amorphous gallium-zinc oxide (1:5 Ga:Zn), Zn atom (bonded to 3 O and 1 H; to 4 O without the defect; 1.81 Å from the defect) at an O vacancy holding two H (charge 0; as two H on metals; the missing O was bonded to 2 Ga and 1 Zn; nearest metals Ga at 1.8 Å, Zn at 2.0 Å, Ga at 2.8 Å, Zn at 3.2 Å and Zn at 3.3 Å)
functional: DFT-r2SCAN
remark: not checked against measurements; a learned potential made the glass; includes a lasting rearrangement of the glass; with the core hole its sign may differ
initial-state Zn 1s binding-energy shift (relative to its element's mean in the defect-free film): 0.88 eV
initial-state Zn 1s binding-energy shift (relative to the same atom without the defect): 0.68 eV